Computed values

PBE gives anatase-type zirconia (remark: doubtful) a direction-averaged hole mass mh (harmonic mean) of 1.879 mₑ.

rev-vdW-DF2 predicts that GeBi3SbTe7 (P3m1) (at 1 GPa) has a direction-averaged hole mass mh (harmonic mean) of 0.054 mₑ.

PBEsol predicts that LiBiTiSnO6 (R3, rhombohedral) (+1.5% uniaxial deformation along [11-20]) (remark: doubtful) has a direction-averaged hole mass mh (harmonic mean) of 2.396 mₑ.

rev-vdW-DF2 gives PbZnSiSe4 (I-4) a direction-averaged hole mass mh (harmonic mean) of 0.710 mₑ.